Computed values

DFT-r2SCAN predicts that PaMnSi3 (I4mm) has a D_calc of 7.72 g/cm³, a signed distance to the hull of all other phases (positive above) of 57 meV atom⁻¹, an atomisation energy per atom of 5.11 eV/atom and a density of states at the Fermi level of 0.48 per eV per atom.
DFT-r2SCAN gives delafossite PdCoO2 (R-3m, rhombohedral) a D_calc of 8.01 g/cm³, a signed distance to the hull of all other phases (positive above) of -79 meV atom⁻¹, an atomisation energy per atom of 4.70 eV/atom and a density of states at the Fermi level of 0.12 per eV per atom.
When LuVO4 (zircon-type, I41/amd) is measured, the density is 6.266 g/cm³ (single crystal, 296 K, X-ray density, single-crystal X-ray diffraction). r²SCAN+U predicts that LuVO4 (Cmcm) has a D_calc of 5.61 g/cm³ and a signed distance to the hull of all other phases (positive above) of 77 meV atom⁻¹.
r²SCAN+rVV10 predicts that CdAgTlSe2 (P2_1/c, monoclinic) has a D_calc of 7.32 g/cm³, a signed distance to the hull of all other phases (positive above) of 29 meV atom⁻¹ and an atomisation energy per atom of 2.89 eV/atom.